DFT results

triclinic AuSeO3 (P-1, No. 2), start: r²SCAN by G0W0@r²SCAN => minimum direct band gap Eg (G0W0 on r2SCAN) 3.22 eV, r2SCAN-based G0W0 direct–fundamental gap difference 0.10 eV
orthorhombic MgSn2O5 (Cmcm, No. 63), start: r²SCAN by G0W0@r²SCAN => minimum direct band gap Eg (G0W0 on r2SCAN) 4.64 eV, r2SCAN-based G0W0 direct–fundamental gap difference 0.16 eV